First-principles data

Compound  System  Functional  Remark  ¹¹⁵In C_Q [MHz]
InGaZnO₄ (amorphous, quench rate = 3 K/ps)  In atom (bonded to 6 O at 2.17 to 2.45 Å), defect-free, melt-quenched sample 8  HSE06 on r2SCAN geometries  such values missed their lab check, which had only other elements; a learned potential made the glass  -136